Within r²SCAN, orthorhombic TiNbB₃ in Cmcm is found to have a ⟨ε2^inter⟩ (800–2500 nm) of 36.
Within r²SCAN, trigonal Zr₂PdAu₃Al₂ in P3m1 is found to have a ⟨ε2^inter⟩ (800–2500 nm) of 22.
Within r²SCAN, orthorhombic LiCaSi₂ in Pnma is found to have a ⟨ε2^inter⟩ (800–2500 nm) of 12.
Within r²SCAN, TiRh in Cmcm is found to have a ⟨ε2^inter⟩ (800–2500 nm) of 43.
Within r²SCAN, tetragonal Ba₂Ag₃ZnSn₄ in P4̄m2 is found to have a ⟨ε2^inter⟩ (800–2500 nm) of 23.
orthorhombic Y₂PdGe₃ in Fmmm was studied in r²SCAN, where its ⟨ε2^inter⟩ (800–2500 nm) equals 17.
Within r2SCAN+U, tetragonal Sr₂LaMn₂O₇ in I4/mmm is found to have a ⟨ε2^inter⟩ (800–2500 nm) of 1.7.
Within r²SCAN, orthorhombic VMn₃Ru₄ in Pmmm is found to have a ⟨ε2^inter⟩ (800–2500 nm) of 43.
double hexagonal close-packed Ce in P63/mmc was studied in r²SCAN, where its ⟨ε2^inter⟩ (800–2500 nm) equals 92.
Within r²SCAN, orthorhombic Pd₈Al₂Sn in Immm is found to have a ⟨ε2^inter⟩ (800–2500 nm) of 35.
Within r²SCAN, orthorhombic HfAsTe in Immm is found to have a ⟨ε2^inter⟩ (800–2500 nm) of 28.
Within r²SCAN, rhombohedral LaYPS in R3m is found to have a ⟨ε2^inter⟩ (800–2500 nm) of 1.5.
Within r²SCAN, tetragonal Mg₂AgZn in P4/mmm is found to have a ⟨ε2^inter⟩ (800–2500 nm) of 41.
tetragonal ScTiIrGa in P4mm was studied in r²SCAN, where its ⟨ε2^inter⟩ (800–2500 nm) equals 35.
Within r²SCAN, La2Rh2PtSi3 in Amm2 is found to have a ⟨ε2^inter⟩ (800–2500 nm) of 34.
Within r²SCAN, tetragonal LaFe₂Ge₂ in I4/mmm is found to have a ⟨ε2^inter⟩ (800–2500 nm) of 26.